Crystal; Symmetry; Theory; Result
BaZn3Sb3; R-3; r2SCAN+rVV10; "states at the Fermi level per eV per atom of its element (Ba 5d) 0.13; states at the Fermi level per eV per atom of its element (Zn 3d) 0.019; states at the Fermi level per eV per atom of its element (Sb 5s) 0.008; states at the Fermi level per eV per atom of its element (Sb 5p) 0.65"
Au2Ca6N; P21/c; r²SCAN; "states at the Fermi level per eV per atom of its element (Ca 3d) 0.35; states at the Fermi level per eV per atom of its element (Au 5d) 0.025; states at the Fermi level per eV per atom of its element (N 2p) 0.099"
Ca2Ni4AsP3; P-4m2; r²SCAN; "states at the Fermi level per eV per atom of its element (Ca 3d) 0.27; states at the Fermi level per eV per atom of its element (Ni 3d) 0.70; states at the Fermi level per eV per atom of its element (As 4s) 0.093; states at the Fermi level per eV per atom of its element (As 4p) 0.29; states at the Fermi level per eV per atom of its element (P 3p) 0.43"
Re5Ce12C15; P-62m; r²SCAN; "states at the Fermi level per eV per atom of its element (Ce 5d) 0.23; states at the Fermi level per eV per atom of its element (Ce 4f) 1.30; states at the Fermi level per eV per atom of its element (Re 5d) 0.34; states at the Fermi level per eV per atom of its element (C 2p) 0.070"
AuPd4Mg2Te; R-3m; r²SCAN; "states at the Fermi level per eV per atom of its element (Pd 4d) 0.19; states at the Fermi level per eV per atom of its element (Au 5d) 0.057; states at the Fermi level per eV per atom of its element (Te 5s) 0.060; states at the Fermi level per eV per atom of its element (Te 5p) 0.35"
AgSc2; Cmcm; r²SCAN; "states at the Fermi level per eV per atom of its element (Sc 3d) 1.41; states at the Fermi level per eV per atom of its element (Ag 4d) 0.10"
ytterbium(III) sulfide; Pnma; r²SCAN; "states at the Fermi level per eV per atom of its element (Yb 5d) 0.058; states at the Fermi level per eV per atom of its element (Yb 4f) 1.47; states at the Fermi level per eV per atom of its element (S 3p) 0.30"
SnSc4SbN; Cmcm; r²SCAN; "states at the Fermi level per eV per atom of its element (Sc 3d) 0.71; states at the Fermi level per eV per atom of its element (Sn 5s) 0.006; states at the Fermi level per eV per atom of its element (Sn 5p) 0.11; states at the Fermi level per eV per atom of its element (Sb 5s) 0.006; states at the Fermi level per eV per atom of its element (Sb 5p) 0.064; states at the Fermi level per eV per atom of its element (N 2p) 0.031"
NbTi2Sc3N6; C2/m; r²SCAN; "states at the Fermi level per eV per atom of its element (Sc 3d) 0.23; states at the Fermi level per eV per atom of its element (Ti 3d) 0.82; states at the Fermi level per eV per atom of its element (Nb 4d) 1.07; states at the Fermi level per eV per atom of its element (N 2p) 0.11"
Al3Au4La2Si; P-4m2; r²SCAN; "states at the Fermi level per eV per atom of its element (La 5d) 1.02; states at the Fermi level per eV per atom of its element (La 4f) 0.10; states at the Fermi level per eV per atom of its element (Au 5d) 0.12; states at the Fermi level per eV per atom of its element (Al 3p) 0.46; states at the Fermi level per eV per atom of its element (Si 3p) 0.26"
Zn3CoCa; Cmcm; r²SCAN; "states at the Fermi level per eV per atom of its element (Ca 3d) 0.40; states at the Fermi level per eV per atom of its element (Co 3d) 0.54; states at the Fermi level per eV per atom of its element (Zn 3d) 0.008"
Y6Ag5Au; Cmmm; r²SCAN; "states at the Fermi level per eV per atom of its element (Y 4d) 0.79; states at the Fermi level per eV per atom of its element (Ag 4d) 0.059; states at the Fermi level per eV per atom of its element (Au 5d) 0.078"
Fe12Tb2P7; Pm; r²SCAN; "states at the Fermi level per eV per atom of its element (Tb 5d) 0.27; states at the Fermi level per eV per atom of its element (Fe 3d) 0.66; states at the Fermi level per eV per atom of its element (P 3p) 0.11"
Zn7Au2Ag2; Imm2; r²SCAN; "states at the Fermi level per eV per atom of its element (Ag 4d) 0.032; states at the Fermi level per eV per atom of its element (Au 5d) 0.044; states at the Fermi level per eV per atom of its element (Zn 3d) 0.004"
GaIrNiHf; F-43m; r²SCAN; "states at the Fermi level per eV per atom of its element (Hf 5d) 0.12; states at the Fermi level per eV per atom of its element (Ni 3d) 0.25; states at the Fermi level per eV per atom of its element (Ir 5d) 0.13; states at the Fermi level per eV per atom of its element (Ga 4s) 0.012; states at the Fermi level per eV per atom of its element (Ga 4p) 0.068"
NpTl2CsBr8; P2/m; r2SCAN+U; "states at the Fermi level per eV per atom of its element (Tl 6s) 0.27; states at the Fermi level per eV per atom of its element (Tl 6p) 0.024; states at the Fermi level per eV per atom of its element (Np 6d) 0.025; states at the Fermi level per eV per atom of its element (Np 5f) 0.060; states at the Fermi level per eV per atom of its element (Br 4p) 0.17"
C15 Ni2La; Fd-3m; r²SCAN; "states at the Fermi level per eV per atom of its element (La 5d) 0.39; states at the Fermi level per eV per atom of its element (La 4f) 0.057; states at the Fermi level per eV per atom of its element (Ni 3d) 0.34"
MgMnCr2Se6; R3; r²SCAN; "states at the Fermi level per eV per atom of its element (Mn 3d) 0.052; states at the Fermi level per eV per atom of its element (Cr 3d) 0.047; states at the Fermi level per eV per atom of its element (Se 4p) 0.029"
Ga3Zn2Sc2; Cmcm; r²SCAN; "states at the Fermi level per eV per atom of its element (Sc 3d) 0.71; states at the Fermi level per eV per atom of its element (Zn 3d) 0.009; states at the Fermi level per eV per atom of its element (Ga 4s) 0.014; states at the Fermi level per eV per atom of its element (Ga 4p) 0.18"
CrRh5Zn2; I4/mmm; r²SCAN; "states at the Fermi level per eV per atom of its element (Cr 3d) 0.97; states at the Fermi level per eV per atom of its element (Rh 4d) 0.70; states at the Fermi level per eV per atom of its element (Zn 3d) 0.016"
ZnCo5; C2/m; r²SCAN; "states at the Fermi level per eV per atom of its element (Co 3d) 0.60; states at the Fermi level per eV per atom of its element (Zn 3d) 0.012"
Ga3RuY3Si2; P-62m; r²SCAN; "states at the Fermi level per eV per atom of its element (Y 4d) 0.41; states at the Fermi level per eV per atom of its element (Ru 4d) 0.53; states at the Fermi level per eV per atom of its element (Ga 4s) 0.031; states at the Fermi level per eV per atom of its element (Ga 4p) 0.22; states at the Fermi level per eV per atom of its element (Si 3p) 0.14"
Ti7GaN2; Fm-3m; r²SCAN; "states at the Fermi level per eV per atom of its element (Ti 3d) 0.95; states at the Fermi level per eV per atom of its element (Ga 4s) 0.004; states at the Fermi level per eV per atom of its element (Ga 4p) 0.11; states at the Fermi level per eV per atom of its element (N 2p) 0.057"
FeHf2; I4/mcm; r²SCAN; "states at the Fermi level per eV per atom of its element (Hf 5d) 0.74; states at the Fermi level per eV per atom of its element (Fe 3d) 0.71"
Cu4Y3Si4; Immm; r²SCAN; "states at the Fermi level per eV per atom of its element (Y 4d) 0.32; states at the Fermi level per eV per atom of its element (Cu 3d) 0.083; states at the Fermi level per eV per atom of its element (Si 3p) 0.17"
Cu2MgSr2; P4/mbm; r²SCAN; "states at the Fermi level per eV per atom of its element (Sr 4d) 0.80; states at the Fermi level per eV per atom of its element (Cu 3d) 0.053"
HfCu6Zn5; Cmmm; r²SCAN; "states at the Fermi level per eV per atom of its element (Hf 5d) 0.89; states at the Fermi level per eV per atom of its element (Cu 3d) 0.065; states at the Fermi level per eV per atom of its element (Zn 3d) 0.007"
Ir6MnV3; P21/m; r²SCAN; "states at the Fermi level per eV per atom of its element (V 3d) 0.78; states at the Fermi level per eV per atom of its element (Mn 3d) 0.43; states at the Fermi level per eV per atom of its element (Ir 5d) 0.36"
Ni3Mn; Pmmn; r²SCAN; "states at the Fermi level per eV per atom of its element (Mn 3d) 0.38; states at the Fermi level per eV per atom of its element (Ni 3d) 0.69"
Mo5Fe; Cmmm; r²SCAN; "states at the Fermi level per eV per atom of its element (Mo 4d) 0.56; states at the Fermi level per eV per atom of its element (Fe 3d) 0.52"
Al6Ga2Sr; P4/mmm; r²SCAN; "states at the Fermi level per eV per atom of its element (Sr 4d) 0.39; states at the Fermi level per eV per atom of its element (Ga 4s) 0.041; states at the Fermi level per eV per atom of its element (Ga 4p) 0.32; states at the Fermi level per eV per atom of its element (Al 3p) 0.23"
AuNiLa3; C2/m; r²SCAN; "states at the Fermi level per eV per atom of its element (La 5d) 0.84; states at the Fermi level per eV per atom of its element (La 4f) 0.083; states at the Fermi level per eV per atom of its element (Ni 3d) 0.23; states at the Fermi level per eV per atom of its element (Au 5d) 0.070"